[r²SCAN] Mg21O20 (Pmmm): mean surface energy of the equilibrium shape = 0.25 J/m², share of the equilibrium shape on its main form of face = 84 %, flatness of the equilibrium shape = 10.24, elongation of the equilibrium shape = 1, sphericity of the equilibrium shape = 0.43
[HSE06] Na6Li6MgO7 (R-3): calculated band gap = 4.0 eV